hybrid DFT (HSE06) predicts that Al-site Au in α-alumina (space group R-3c, #167) (charge 0, spin 1, about C3 symmetry) has an integrated spin density summed over all Al sites of -0.01 electrons, an integrated spin density summed over all Au sites of 0.97 electrons and an integrated spin density summed over all O sites of 1.04 electrons.
DD-PBE0 on HSE06 geometries gives Sc on Al's site next to interstitial N in wurtzite AlN (space group P63mc) (charge +2, spin 1/2, about Cs symmetry) an integrated spin density summed over all Al sites of 0.07 electrons, an integrated spin density summed over all N sites of 0.91 electrons and an integrated spin density summed over all Sc sites of 0.02 electrons.
DD-PBE0 on HSE06 geometries predicts that Zr-site Al neighboring Hf-site Ti in HfZrO4 (HZO) (space group Pc, #7) (polar orthorhombic phase, Hf and Zr in alternate (001) planes, charge -2, spin 1/2, about C1 symmetry) has an integrated spin density summed over all Al sites of 0.00 electrons, an integrated spin density summed over all Hf sites of 0.01 electrons, an integrated spin density summed over all O sites of 0.08 electrons, an integrated spin density summed over all Ti sites of 0.89 electrons and an integrated spin density summed over all Zr sites of 0.02 electrons.